First-principles data

* Zr3S3Se2Te (P3m1), P replacing Se (site 2 of 2), dopant: P, 25%: r2SCAN+D3(BJ) DOS within ~0.4 eV of EF 0.212 states/eV per atom